With DFT-HSE06, we obtain for ScYAsSb (R3m) a N(E) within ~0.4 eV of E$_F$ of 0.113 states/eV per atom.
Calculations on IrFe4Ru4 (I4/mmm) with DFT-PBEsol yield a N(E) within ~0.4 eV of E$_F$ of 1.190 states/eV per atom, a spin polarisation near the Fermi level of -16.35 %, a largest atomic spin magnetic moment of 1.469 μ_B and an excess enthalpy over a mechanical mixture of I4/mmm IrRu$_8$ and I4/mmm IrFe$_8$ of 30.80 meV/atom.